Calculations on barium tetrafluoridobromate(III) (BaBr2F8) in I-4 with r2SCAN yield a formation enthalpy of -1.86 eV atom⁻¹.
Calculations on BaSbTe2F in P4/nmm with vdW-DF3-opt2 yield a computed minimum direct band gap of 0.26 eV.